DFT results

anatase-type TiO₂ with Ti-site co-doping by 1 Ba and 2 Ta per 16 formula units (space group P1, fully optimized lattice, most stable atomic arrangement found) was studied in r2SCAN+rVV10 (remark: not checked against measurements), where its maximum displacement d_max of O from its ideal site equals 0.90 Å.
Within r2SCAN+rVV10, anatase TiO2 with 1 Mg for Ti and 1 W for Ti in 8 formula units (lowest arrangement found, stress-free, space group P-42m) (remark: not checked against measurements) is found to have a maximum displacement d_max of O from its ideal site of 0.09 Å.
Sn-doped CaTiO₃ perovskite (3 Sn replacing Ti per 8 f.u.) (P1, one SQS, σij = 0) was studied in r2SCAN+rVV10 (remark: not checked against measurements), where its maximum displacement d_max of O from its ideal site equals 0.65 Å.
Hf-doped CaTiO₃ perovskite (4 Hf replacing Ti per 8 f.u.) (P1, one SQS, σij = 0) was studied in r2SCAN+rVV10 (remark: not checked against measurements), where its maximum displacement d_max of O from its ideal site equals 0.66 Å.